First-principles data

1. amorphous InGaZnO4 of low density (4.75 g/cm³), O atom (bonded to 1 In and 2 Zn at 1.92 to 2.12 Å), defect-free, quenched sample 6: r²SCAN (remark: such values missed their lab check; a learned potential made the glass) electric quadrupole coupling constant C_Q of the O-17 nucleus 4.45 MHz, electric field gradient asymmetry parameter 0.39